Simulation summary

| compound | symmetry | case | theory | result |
|---|---|---|---|---|
| ZrHg3 | Pm-3m | - | DFT-PBE | near-Fermi-level density of states (DOS, window half-width ≈ 0.2 eV) 0.893 states/eV per atom; direction-averaged ω$_p$ 4.614 eV; direction-averaged ρλ 11.25 10⁻¹⁶ Ω m² |
| tetragonal LaNiSi | I4$_1$md | -1.5% biaxial strain in the (001) plane | DFT (r2SCAN) | strain along the (001) plane normal 1.400 % |